First-principles data

We ran RPBE+D3 on the In$_6$As$_5$Sb (010) surface [Cm] (6.5 Å film) (remark: doubtful: it includes the strain energy of another functional's geometry) and found that its surface energy is 0.61 J/m2.
When the (11-20) surface of AlVC2 [R3m] (4.9 Å film) is calculated with PBEsol, the surface energy is 2.25 J/m2.
We ran PBEsol on the (110) surface of sellaite (magnesium fluoride) (9.8 Å film) and found that its surface energy is 0.70 J/m2.
When the VRuN (100) surface [I-4m2] (10.1 Å film) is calculated with r2SCAN (remark: doubtful: it includes the strain energy of another functional's geometry), the surface energy is 1.61 J/m2.
When the (11-20) surface of RuIr [R-3m] (8.1 Å film) is calculated with PW91, the surface energy is 3.12 J/m2.
When the MgCdZn$_2$Te$_4$ (010) surface [Cm] (6.7 Å film) is calculated with SevenNet-l3i5 (machine-learned potential), the surface energy is 0.24 J/m2.
When the (111) surface of cuprous oxide (Cu$_2$O) [Pn-3m] (7.2 Å film) is calculated with LDA, the surface energy is 1.10 J/m2.
We ran PET-MAD-S 1.6 (machine-learned potential) on the body-centered cubic radium (110) surface (7.2 Å film) and found that its surface energy is 0.25 J/m2.